| Formula | Space group | Case | Functional | E_surf [J/m2] |
|---|---|---|---|---|
| (11-20) LuScNi2Sb2 surface | R3m, rhombohedral | 4.3 Å thick film | SevenNet-l3i5+D3(BJ) (machine-learned potential) | 1.61 |